Simulation summary

Ba3Th3MoSb2 [P-62m], (11-20) surface by DFT-PBEsol -> specific surface energy 0.6 J m-2
CoGaSn [R-3m], (01-15) surface, no spin by DFT (r2SCAN) -> specific surface energy 1.1 J m-2
Y3PON4 (112) surface [I4/mcm] by DFT (r2SCAN) -> specific surface energy 1.6 J m-2
Ba2BiI (10-17) surface [R-3m] by DFT (r2SCAN) -> specific surface energy 0.3 J m-2
AgPN2 (301) surface [I-42d] by DFT (r2SCAN) (remark: may be polar) -> specific surface energy 1.7 J m-2
NaHfS2 (0001) surface [P63/mmc] by DFT (r2SCAN) -> specific surface energy 0.6 J m-2
CrMnSi2 (10-2) surface [P21] by r²SCAN+rVV10 -> specific surface energy 2.3 J m-2
AuReN2 (100) surface [P42/mmc] by DFT (r2SCAN) -> specific surface energy 0.4 J m-2
GdBi7MnGe7Te20 [Cm], (010) surface by r²SCAN+rVV10 -> specific surface energy 0.5 J m-2
KNH2 [P21/m], (111) surface by DFT (r2SCAN) -> specific surface energy 0.1 J m-2
magnesium zirconium trioxide (MgZrO3) [R-3], (10-14) facet by DFT (r2SCAN) -> specific surface energy 1.1 J m-2
Ni3Al2Si3 (115) surface [Pmmn], no spin by DFT (r2SCAN) -> specific surface energy 1.7 J m-2